Computed values

Calculations on the copper manganese bismuth telluride CuMn$_{2}$BiTe$_{4}$ in Cm, no. 8 with DFT (LDA) (remark: doubtful: it includes the strain energy of another functional's geometry) yield an energy of formation of 0.31 eV/atom.
With DFT (r2SCAN), we obtain for TiNb$_{3}$Rh$_{6}$Al$_{2}$ intermetallic in P$\bar{3}$m1, no. 164 an energy of formation of -0.67 eV/atom.